1. wurtzite aluminum nitride, nickel incorporated on the aluminum sublattice, charge -1, spin 1, about Cs symmetry, nucleus: Al with 4 N at 1.84 to 1.91 Å, 3.09 Å from the atom with the most spin, mean of 2 alike: DD-PBE0 on HSE06 geometries e²qQ/h of ²⁷Al -4.55 MHz, atomic spin population (Voronoi partitioning) 0.003 electrons